DFT results

According to r2SCAN+rVV10, the reaction BuCCH → C6H9* + H* (by C-H scission, opening one of the surface's Si-O bonds; BuCCH = 1-hexyne) on a-SiO₂ (4.1 OH/nm²) (lateral cell area: 1.45 nm²) (remark: this method missed its lab check on barriers; a higher saddle may lie on the way; one patch of a glass that a learned potential made; the slab has a lower form) has an activation barrier (from the adsorbed state) of 2.18 eV and a transition-state energy (relative to the separated reactants) of 1.22 eV.

According to ωB97M-V//r2SCAN+rVV10, the ligand transfer F* + SiCl4 → Cl* + SiFCl3, which hands Cl to a top Hf atom (originally bonded to 5 F and 3 O) on HfO₂(1̄11) (monoclinic, fluorinated surface, 18.3 F/nm²) (lateral cell area of 1.31 nm²) (remark: r2SCAN+rVV10 missed its lab check on barriers; the starting site has a lower form; the surface is metastable, as it has a lower form) has an activation barrier (from the adsorbed state) of 1.10 eV, a transition-state energy (relative to the separated reactants) of 0.60 eV and a reverse barrier (from the adsorbed products) of 0.86 eV.

According to HSE06-D3(BJ)//r2SCAN+rVV10, the etch step (*N)2SiF2 + HF(g) + HF(g) → (*N)SiF3 + *NH + HF(g) (HF breaking the Si-N back bond, with a second HF as the proton's relay; once the site has reacted with 1 HF) on amorphous Si3N4 with 4.3 F and 4.3 NH per nm² (at the Si that starts bonded to F at 1.58, F at 1.58, N at 1.72 and N at 1.74 Å, whose 1.72 Å bond breaks, 1.16 nm² cell) (remark: r2SCAN+rVV10 missed its lab check on barriers; its edge-sharing tetrahedra may be unusually reactive; one patch of a glass that a learned potential made; one site of one small amorphous model; the saddle covers only part of the step; the surface is metastable, as it has a lower form) has an activation barrier (from the adsorbed state) of 0.88 eV, a transition-state energy (relative to the separated reactants) of -0.02 eV and a reverse barrier (from the adsorbed products) of 1.62 eV.

At the RPBE//r2SCAN+rVV10 level, the reaction O-H* + O-AlMe2* → (O)2AlMe* + CH4 (later ligand exchange; following O-H* + AlMe3 → O-AlMe2* + CH4; the grafted Al is bonded to one O and one OH of the surface) on a-InGaZnO₄ with 6.9 OH/nm² (1.16 nm² slab cell) (remark: r2SCAN+rVV10 missed its lab check on barriers; one patch of a glass that a learned potential made) shows an activation barrier of 1.35 eV and a reverse barrier (from the adsorbed products) of 1.90 eV.

At the HSE06-D3(BJ)//r2SCAN+rVV10 level, the reaction SiH3CH3(g) → SiH2CH3* + H* (dissociative adsorption) at neighbouring atoms of two dimers in one row (bare Ge and bare Ge) on adsorbate-free Ge(001)-(2×1) (2.56 nm² slab cell) (remark: r2SCAN+rVV10 missed its lab check on barriers) shows an activation barrier (from the adsorbed state) of 0.73 eV, a transition-state energy (relative to the separated reactants) of 0.14 eV, a reverse barrier of 1.64 eV and an overall barrier (largest rise from any state to a later one) of 0.73 eV.

According to optB88-vdW//r2SCAN+rVV10, the reaction MoO2Cl2 → MoOCl2(H)* + O* (in which the surface's Si-Si bond parts, with what it took from the surface in brackets) on Si(100)-(2×1), with one OH and one H on each dimer, and every OH on the same side of the row (1.18 nm² cell) (remark: r2SCAN+rVV10 missed its lab check on barriers) has an activation barrier (from the adsorbed state) of 1.24 eV and a transition-state energy (relative to the separated reactants) of 0.27 eV.

According to HSE06-D3(BJ)//r2SCAN+rVV10, the reaction SiH2Cl2 → SiH2Cl* + Cl* on a-Al₂O₃ (7.2 OH/nm²) (lateral cell area: 1.11 nm²) (remark: r2SCAN+rVV10 missed its lab check on barriers; includes a surface proton's move; one patch of a glass that a learned potential made; other bonds change too; the slab has a lower form) has an activation barrier (from the adsorbed state) of 0.54 eV.

At the RPBE//r2SCAN+rVV10 level, the reaction Mo(CO)5* + H2 → MoH(CO)5* + H* (with that H on an atom that held the fragment) on TiN(111), with a full layer of O in the places of the next N, and H on one O in three, carrying the product of Mo(CO)6 → Mo(CO)5* + CO (lateral cell area: 0.93 nm²) (remark: not checked against measurements; the precursor's own reaction is doubtful; the saddle may be that of another motion) shows an activation barrier (from the adsorbed state) of 0.27 eV and a transition-state energy (relative to the separated reactants) of 0.31 eV.

According to r2SCAN+rVV10, the reaction Ru(CO)3(tmm·H)* + H2 → Ru(CO)2(tmm·H)(H2)* + CO on amorphous TiO₂ at a coverage of 4.1 OH/nm² after conversion of one O-H* site to O-Ru(CO)₃(tmm·H)* by Ru(tmm)(CO)₃ with no gaseous byproduct (lateral cell area: 1.46 nm²) (remark: not checked against measurements; a lower path may exist; one patch of a glass that a learned potential made) has an activation barrier (from the adsorbed state) of 1.59 eV and a transition-state energy (relative to the separated reactants) of 1.48 eV.

According to HSE06-D3(BJ)//r2SCAN+rVV10, the reaction Si2H6(g) → Si2H5* + H* (dissociative adsorption; Si2H5 goes to the Ge atom and H to the Si atom) at the two atoms of one dimer (bare Ge and bare Si) on adsorbate-free Ge(001)-(2×1) (2.56 nm² slab cell) (remark: r2SCAN+rVV10 missed its lab check on barriers) has an activation barrier (from the adsorbed state) of 0.39 eV, a transition-state energy (relative to the separated reactants) of -0.38 eV, a reverse barrier of 1.90 eV and an overall barrier (largest rise from any state to a later one) of 0.39 eV.

At the rev-vdW-DF2//r2SCAN+rVV10 level, the reaction SiH2Cl2(g) → SiHCl2* + H* (dissociative adsorption; SiHCl2 goes to the Si atom and H to the Ga atom) at the two atoms of one dimer (bare Si and bare Ga) on adsorbate-free Si(001)-(2×1) (2.36 nm² slab cell) (remark: r2SCAN+rVV10 missed its lab check on barriers) shows an activation barrier (from the adsorbed state) of 0.68 eV, a transition-state energy (relative to the separated reactants) of 0.21 eV, a reverse barrier of 1.58 eV and an overall barrier (largest rise from any state to a later one) of 0.68 eV.

According to PBE0-D3(BJ) on r2SCAN+rVV10 geometries, the reaction Si-O + H2O → Si-OH + H-O of one molecule with one Si-O bond in Al₂SiO₅ in non-crystalline form (representative scissile bond of 1.6 Å, attacked Si center 4-fold coordinated by O, departing O 2-fold by Si with a bond angle of 137°) (remark: barely checked against measurements; a learned potential made the glass; other bonds change too; probably about 0.2 eV too low, to judge by coupled cluster on molecules; the search is unsure in glasses with a metal; includes the molecule's move from another atom, where it may react more easily; the attacked bond doesn't fully break; a higher saddle may lie on the way) has an activation barrier (from the molecule's lowest state beside the bond) of 2.26 eV.